Simulation summary

r2SCAN meta-GGA predicts that Cl at an interstitial site in amorphous In-Zn oxide (In:Zn = 5:1 at. ratio) (remark: a learned potential made the glass; not checked against measurements; a lower hop is often missed; one hop doesn't show how mobile it is) has a spread (standard deviation) across sites of the lowest one-hop diffusion barrier of Cl, charge -1 of 0.70 eV. DD-PBE0 predicts that H at an interstitial site in amorphous In-Sb oxide (In:Sb = 5:1 at. ratio) (remark: a learned potential made the glass; not checked against measurements; only 4 of 12 sites gave a value; a larger cell would probably lower r2SCAN's barrier at most sites) has a standard deviation across sites of the minimum activation energy for a single hop of H from a metal to a hydroxyl, in the -1 charge state of 0.12 eV. HSE06 (relaxed in HSE06) gives interstitial H in amorphous In-Si-Zn oxide (In:Si:Zn = 3:1:2) (remark: a learned potential made the glass; not checked against measurements; in r2SCAN it would probably ionise first at some sites) a σ of the lowest single-hop E<sub>m</sub> over sites (H transfer from metal to metal, charge -1) of 0.47 eV. r2SCAN meta-GGA gives O at an interstitial site in amorphous In-Zn oxide (In:Zn = 1:5 at. ratio) (remark: a learned potential made the glass; not checked against measurements; it may sooner change its charge at most sites; a lower hop is often missed) a standard deviation over sites of the lowest single-hop barrier (charge -2, the spare oxide ion moves on) of 0.38 eV and a standard deviation over sites of the lowest single-hop barrier (charge 0, the O-O bond passes to another pair of O) of 0.19 eV. HSE06 hybrid DFT gives the Cl_O defect in a-In-Ga-Zn-O with a cation ratio of In:Ga:Zn = 2:2:1 (remark: a learned potential made the glass; not checked against measurements; a lower hop is often missed; one hop doesn't show how mobile it is; the sites that gave a value needn't be typical) a spread (standard deviation) across sites of the lowest one-hop diffusion barrier of Cl, charge +1 of 0.50 eV. DD-PBE0 predicts that the V_O+H complex in a-SnZnO with Sn:Zn = 2:1 (remark: a learned potential made the glass; not checked against measurements) has a σ of the lowest single-hop E<sub>m</sub> over sites (H transfer from metal to metal, charge +1) of 0.38 eV. HISS gives Cl on O's site in amorphous In-Ga-Zn oxide (In:Ga:Zn = 5:1:6) (remark: a learned potential made the glass; not checked against measurements; a lower hop is often missed; one hop doesn't show how mobile it is; the sites that gave a value needn't be typical) a spread (standard deviation) across sites of the lowest one-hop diffusion barrier of Cl, charge +1 of 0.81 eV. DD-PBE0 gives chlorine interstitial (Cl_i) in a-InGaZnO<sub>4</sub> quenched at a rate of 3 K/ps (remark: a learned potential made the glass; not checked against measurements; a lower hop is often missed; one hop doesn't show how mobile it is) a spread (standard deviation) across sites of the lowest one-hop diffusion barrier of Cl, charge -1 of 0.50 eV. r2SCAN meta-GGA predicts that H at an interstitial site in amorphous In-Zn oxide (In:Zn = 1:3 at. ratio) (remark: a learned potential made the glass; not checked against measurements) has a standard deviation over sites of the lowest single-hop barrier for proton transfer to another O, charge +1 of 0.17 eV. HSE06 (relaxed in HSE06) predicts that H at an interstitial site in amorphous In-Hf oxide (In:Hf = 5:1 at. ratio) (remark: a learned potential made the glass; not checked against measurements; only 7 of 18 sites gave a value; in r2SCAN it would probably ionise first at some sites; a larger cell would probably lower r2SCAN's barrier at some sites) has a standard deviation across sites of the minimum activation energy for a single hop of H from a metal to a hydroxyl, in the -1 charge state of 0.27 eV. r2SCAN meta-GGA gives the F_O defect in a-In-Ga-Zn-O with a cation ratio of In:Ga:Zn = 3:2:1 (remark: a learned potential made the glass; not checked against measurements; a lower hop is often missed; one hop doesn't show how mobile it is) a spread (standard deviation) across sites of the lowest one-hop diffusion barrier of F, charge +1 of 0.48 eV. HSE06 hybrid DFT gives interstitial H in a non-crystalline In-Ga-Sn mixed oxide (In:Ga:Sn = 4:1:1 by moles of metal) (remark: a learned potential made the glass; not checked against measurements) a standard deviation over sites of the lowest single-hop barrier for proton transfer to another O, charge +1 of 0.33 eV. HISS gives the V_O–H complex, with one H inside the vacancy, in a-InGaSnZnO (In:Ga:Sn:Zn = 2:1:1:2) (remark: a learned potential made the glass; not checked against measurements) a σ of the lowest single-hop E<sub>m</sub> over sites (H transfer from metal to metal, charge +1) of 0.59 eV. HISS gives interstitial H in amorphous In-Sn oxide (In:Sn = 1:1) (remark: a learned potential made the glass; not checked against measurements; in r2SCAN it would probably ionise first at some sites; a larger cell would probably lower r2SCAN's barrier at some sites) a σ of the lowest single-hop E<sub>m</sub> over sites (H transfer from metal to metal, charge -1) of 0.37 eV. HSE06 (relaxed in HSE06) predicts that H at an interstitial site in amorphous In-Sc oxide (In:Sc = 5:1 at. ratio) (remark: a learned potential made the glass; not checked against measurements; only 4 of 12 sites gave a value; in r2SCAN it would probably ionise first at most sites) has a standard deviation across sites of the minimum activation energy for a single hop of H from a metal to a hydroxyl, in the -1 charge state of 0.28 eV. DD-PBE0 predicts that interstitial O in a non-crystalline In-Ga-Zn mixed oxide (In:Ga:Zn = 1:4:1 by moles of metal) (remark: a learned potential made the glass; not checked against measurements; it may sooner change its charge at some sites; a lower hop is often missed) has a standard deviation over sites of the lowest single-hop barrier (charge -2, the spare oxide ion moves on) of 0.34 eV. DD-PBE0 predicts that missing oxygen atom in amorphous In-Ti oxide with an In-to-Ti atomic ratio of 5:1 (remark: a learned potential made the glass; not checked against measurements; only 9 of 24 sites gave a value; in r2SCAN it would probably ionise first at most sites; a larger cell would probably lower r2SCAN's barrier at most sites) has an inter-site standard deviation of the lowest single-step vacancy migration energy, charge 0 of 0.53 eV. r2SCAN meta-GGA gives the V_O-2H complex in a-GaZnO with Ga:Zn = 1:5 (remark: a learned potential made the glass; not checked against measurements) an RMS deviation from the site average of the lowest one-jump barrier in charge state 0, from two M–H to one M–H and one OH (M = metal) of 0.49 eV and a site-to-site standard deviation of the minimum single-hop activation energy for 2 M–H → H<sub>2</sub> (q = 0) of 0.31 eV. HISS predicts that interstitial O in a non-crystalline In-Ga-Zn mixed oxide (In:Ga:Zn = 2:1:2 by moles of metal) (remark: a learned potential made the glass; not checked against measurements; it may sooner change its charge at most sites; a lower hop is often missed) has a standard deviation over sites of the lowest single-hop barrier (charge 0, the O-O bond passes to another pair of O) of 0.27 eV. HSE06 hybrid DFT predicts that substitutional Cl on the O site in amorphous In-Zn-O (In:Zn = 2:1) (remark: a learned potential made the glass; not checked against measurements; only 4 of 8 sites gave a value; a lower hop is often missed; one hop doesn't show how mobile it is; the sites that gave a value needn't be typical) has a spread (standard deviation) across sites of the lowest one-hop diffusion barrier of Cl, charge +1 of 0.97 eV. HISS predicts that interstitial O in a non-crystalline In-Ga-Zn mixed oxide (In:Ga:Zn = 3:1:2 by moles of metal) (remark: a learned potential made the glass; not checked against measurements; it may sooner change its charge at some sites; a lower hop is often missed; the sites that gave a value needn't be typical) has a standard deviation over sites of the lowest single-hop barrier (charge -2, the spare oxide ion moves on) of 0.45 eV. HISS predicts that interstitial H in amorphous SnO2 (remark: a learned potential made the glass; not checked against measurements; only 6 of 18 sites gave a value; in r2SCAN it would probably ionise first at some sites) has a σ of the lowest single-hop E<sub>m</sub> over sites (H transfer from metal to metal, charge -1) of 0.76 eV. HISS predicts that F at an interstitial site in amorphous Ga-Zn oxide (Ga:Zn = 2:1 at. ratio) (remark: a learned potential made the glass; not checked against measurements; a lower hop is often missed; one hop doesn't show how mobile it is) has a spread (standard deviation) across sites of the lowest one-hop diffusion barrier of F, charge -1 of 0.42 eV.